Computed values

Task: estimate the GGA-PBEsol result for CuS3ScSn [Cmc2_1, No. 36] (remark: without LO-TO splitting).
Answer: highest zone-center phonon 314 cm⁻¹